Calculated properties

Compound, Space group, System, Functional, Remark, Average electron effective mass [m_0], lab value
MnCr2SnO6, No. 146, -, r²SCAN, -, 1.54, -
willemite-II trisilicon tetranitride, -, ε_biax = +1% in the (001) plane, r²SCAN, -, 0.58, "Si3N4 (amorphous): electron mass 0.5 m_e (film, approximate value)"
YLuH2O2S2, No. 6, -, SCAN, -, 1.32, -
barium metaniobate (BaNb2O6), No. 51, ε_biax = +0.8% in the (010) plane, r²SCAN, doubtful: the result may have an error that comes from the set-up or the analysis, 0.67, -
SnBrI, No. 62, -, r2SCAN+rVV10, -, 0.44, -
TiSn3S7Se, No. 160, under uniaxial strain of +1% in the [0001] direction, WC, -, 0.64, -
PbC2O4, C2/c, -, vdW-DF2, -, 2.69, -
C16H16N2Se4, P-1, -, HSE06+D3(BJ), -, 1.92, -
ordered Rb1.5Na0.5AuSb, No. 6, -, v2-sregTM, -, 0.34, -
C4H2N4S4, No. 15, -, LDA, doubtful, 2.66, -
post-perovskite magnesium metagermanate, -, -, optB88-vdW, -, 0.29, -
ZnAs2F12, No. 2, pressure: 3 GPa, rev-vdW-DF2, -, 0.74, -
AgSc4AlSe8, No. 111, -, MS2, doubtful, 2.57, -
Pb2Cd3Se3Te2, R3m, -, r²SCAN, doubtful, 0.27, -
TlCu7O4, No. 12, -, vdW-DF-cx, -, 0.21, -
ordered Cd0.5Mg0.5Se, No. 36, -, HSE12s, -, 0.16, -
ordered In0.4Al0.6As0.8Sb0.2, No. 44, -, PBEsol, -, 0.05, -
magnesium indate (MgIn2O4), No. 64, -, r²SCAN, -, 0.22, -
Ca2MgSe3, Immm, -, r²SCAN, doubtful, 0.42, -
Ta4Os2NiPdSn4, I-4, -, HSEsol, -, 0.58, -
MgScAlHfO6, No. 146, -, HSE06, -, 1.71, -
CdMnSe2, R3m, -, r²SCAN, not the ground state, 0.09, -
C10H4N4S4, P21/c, at 6 GPa, LDA, -, 2.52, -
lithium metaantimonate (LiSbO3), No. 167, -, r²SCAN, -, 0.50, -
AuInGeSe2S2, No. 5, under uniaxial strain of +1.6% in the [100] direction, PBEsol, -, 0.10, -
beta-PbO, Pbcm, "+1.6% uniaxial strain along [001], other dimensions held", rev-vdW-DF2, -, 0.33, -
Sr3Ga3Ge2TaO14, No. 150, ε_biax = +2% in the (0001) plane, r²SCAN, -, 0.43, -
LuTaS4, No. 13, -, rSCAN, -, 1.21, -
NaLiBeGeSe4, No. 82, "+1% strain along [001], no Poisson relaxation", r²SCAN, -, 0.71, -
Cs2Na2ZrSe4, No. 21, -, GAM, -, 0.51, -
SnZrTi2O8, P422, -, r²SCAN, -, 0.62, -
Rb3SbF6, No. 146, "under biaxial strain of +2% in the (0001) plane, other dimensions fixed", r²SCAN, doubtful, 1.21, -